First-principles data

When zinc-blende AlP (space group F-43m, no. 216) (under uniaxial strain of -2% in the [001] direction) is calculated with HSE06@PBE, the computed direct gap Eg,dir is 4.113 eV. Experiment gives unstrained AlP (zincblende, F-43m) a smallest direct gap of 3.62 eV (298 K).